First-principles data

At the SevenNet-l3i5 (machine-learned potential) level, orthorhombic SrSnO3 (space group Pnma) shows a formation energy from the elements of -2.2 eV per atom.
According to PET-OMat-S (machine-learned potential), B2 cobalt aluminide has a formation energy from the elements of -0.6 eV per atom. Measurements on it find a formation enthalpy of -26.4 kcal/mol, or -0.572 eV/atom (CsCl type).
At the DFT-LDA level, cubic TiCo4Al (space group F-43m, cubic) (remark: doubtful: it includes the strain energy of another functional's geometry) shows a formation energy from the elements of -0.4 eV per atom.
At the r2SCAN meta-GGA level, monoclinic HgZn5Te6 (space group Cm, monoclinic) shows a formation energy from the elements of -0.5 eV per atom.
According to DFT (PBE), tetragonal Pb2HfNbO6 (space group P4/mmm, tetragonal) has a formation energy from the elements of -2.3 eV per atom.
According to SevenNet-0 (machine-learned potential), monoclinic Pd3In2Bi2 (space group C2/m, monoclinic) has a formation energy from the elements of -0.4 eV per atom.
At the r2SCAN meta-GGA level, Ba2LaNbO6 (space group Fm-3m) (remark: doubtful: it includes the strain energy of another functional's geometry) shows a formation energy from the elements of -3.2 eV per atom.
At the MACE-MPA-0 (machine-learned potential) level, monoclinic Ge3Sb2Se3Te3 (space group C2/m, monoclinic) shows a formation energy from the elements of -0.1 eV per atom.
At the rev-vdW-DF2 level, H12CuPbN2O6 (space group P-1) shows a formation energy from the elements of -0.8 eV per atom.
At the MACE-MPA-0 (machine-learned potential) level, tetragonal Sb2Ba2CuO6 (space group I4/mmm, tetragonal) shows a formation energy from the elements of -1.7 eV per atom.
At the r2SCAN meta-GGA level, WV3Si2Ge2 (space group Pm) shows a formation energy from the elements of -0.1 eV per atom.
According to DFT (PBEsol), AuAgIn6 (space group R-3m) (remark: doubtful: it includes the strain energy of another functional's geometry) has a formation energy from the elements of 0.1 eV per atom.
At the SCAN level, SnBi2S2Te2 (space group I-4m2) (remark: doubtful: it includes the strain energy of another functional's geometry) shows a formation energy from the elements of -0.1 eV per atom.
According to WC, monoclinic Pb4HgS4Se (space group Cm, monoclinic) (remark: doubtful: it includes the strain energy of another functional's geometry) has a formation energy from the elements of -0.5 eV per atom.
According to DFT-LDA, trigonal HfSnPtSe6 (space group P3m1, trigonal) has a formation energy from the elements of -0.7 eV per atom.
According to PBE+U, orthorhombic RbMnGaF6 (space group Imma, orthorhombic) has a formation energy from the elements of -3.0 eV per atom.
According to r²SCAN+rVV10, orthorhombic Ti3ZrO8 (space group Pmm2, orthorhombic) (remark: doubtful: it includes the strain energy of another functional's geometry) has a formation energy from the elements of -3.4 eV per atom.
According to r2SCAN meta-GGA, monoclinic CuSbBr4 (space group P2/m, monoclinic) (remark: doubtful: it includes the strain energy of another functional's geometry) has a formation energy from the elements of -0.6 eV per atom.
According to MACE-MPA-0 (machine-learned potential), tetragonal RbAlH4 (space group I-4m2, tetragonal) has a formation energy from the elements of -0.2 eV per atom.
According to MACE-MPA-0 (machine-learned potential), orthorhombic Ni2Fe3 (space group Immm, orthorhombic) has a formation energy from the elements of 0.0 eV per atom.
According to r2SCAN meta-GGA, YGaN2 (space group R-3m) has a formation energy from the elements of -1.0 eV per atom.
At the AM05 level, WSe3 (space group P4/nmm) (remark: doubtful: it relaxed to a cell whose proportions differ from the given one's by over 8%) shows a formation energy from the elements of 0.3 eV per atom.
According to PBE+U, tetragonal Eu2Ru5Ga9 (space group I4/mmm, tetragonal) has a formation energy from the elements of -0.4 eV per atom.
According to r2SCAN meta-GGA, monoclinic W2NbCN2 (space group Cm, monoclinic) (Cm order with 44% unlike pairs) has a formation energy from the elements of -0.5 eV per atom.